matlockite-type yttrium oxychloride, neutral Cl vacancy, 24-atom supercell by PBEsol (remark: doubtful) -> net spin magnetic moment per cell 1 μ_B
wurtzite magnesium telluride, (11-20) slab, 11.5 Å thick by r2SCAN -> γ_surf 0.36 J/m^2
TaPt3 (space group Pmmn), (100) surface, 9.1 Å film by PBEsol -> WF 5.14 eV
Na2LiGaAs2 (space group Cmce), (110) surface, 4.6 Å film by HSE06@PBE -> VBM depth below vacuum 4.19 eV
indium (space group Fm-3m) by LDA (remark: doubtful) -> electronic density of states near the Fermi level (within about 0.4 eV) 0.478 states/eV per atom
ordered Hf0.75Ti0.25O2 (space group Immm) by MACE-MPA-0 (machine-learned potential) -> cell volume per atom 12.2 Å³ per atom
bcc gold, (110) slab, 7.0 Å thick by PBE -> WF 5.25 eV; vs experimental value: Au (phase not stated): work function = 5.16 eV ((110) face, recommended literature value)
Si2CGe (space group I-42d), (110) slab, 7.0 Å thick by LAK (remark: doubtful: it includes the strain energy of another functional's geometry) -> γ_surf 1.58 J/m^2
MgZnBiSbN4 (space group I-4m2) by PBEsol (remark: doubtful: the cell and its end members may not have kept one structure) -> ΔH_mix relative to Mg2BiSbN4 (I-4m2) and Zn2BiSbN4 (I-4m2) -3.251 meV atom⁻¹
RuIn3 (space group P4_2/mnm) by PBE -> E_f -0.14 eV per atom
TlI, (110) film, about 15 Å thick by PBEsol -> theoretical direct band gap 1.678 eV
ZrPtS2Se2, I replacing S (next to 1 Pt and 2 Zr) in a sheet, 8.33% I doping by HSEsol (remark: doubtful) -> conduction band minimum below the vacuum level 5.26 eV
TiSn2S6 (space group P-3m1), Ta replacing Ti, 1 of 4 replaced by vdW-DF2 (remark: doubtful) -> net spin magnetic moment per cell 0.333 μ_B, largest atomic spin magnetic moment 0.087 μ_B
scandium tantalate (space group I-4m2), (100) slab, 5.9 Å thick by r2SCAN -> γ_surf 1.12 J/m^2
Au3AgIn (space group P3m1), (11-20) slab, 4.6 Å thick by r2SCAN -> WF 4.73 eV
zinc blende gallium arsenide, (110) slab, 8.1 Å thick by PET-OMAD-S (machine-learned potential) -> γ_surf 0.64 J/m^2; vs experimental value: surface energy = 0.86 J/m² (zinc-blende, (110) face)